{"formula": "(100)-oriented BaMgCu surface", "sg": "P4/nmm", "case": "10.8 Å film", "xc": "r2SCAN", "surface energy σ [J/m2]": 0.65}
{"formula": "(010)-oriented Ca2PtP surface", "sg": "Amm2", "case": "4.3 Å film", "xc": "PBEsol", "surface energy σ [J/m2]": 0.83}